Calculated properties

a-InGaZnO4 (cooling rate 270 K/ps), In atom (bonded to 5 O; 2.63 Å from the defect) at interstitial H (charge -1; as H on metal; nearest metals Ga at 1.6 Å, Ga at 2.0 Å, In at 2.6 Å, Zn at 3.5 Å and Zn at 3.5 Å) | r2SCAN meta-GGA (remark: not checked against measurements; a learned potential made the glass; usually not the lowest form at this charge; without the cell's charged background, about 0.2 eV higher per unit of positive charge; with the core hole its sign may differ) | initial-state In 1s core-level binding energy shift relative to the In average in the defect-free film: -0.21 eV | In 1s binding energy shift in the initial-state approximation, relative to the same atom without the defect: 0.04 eV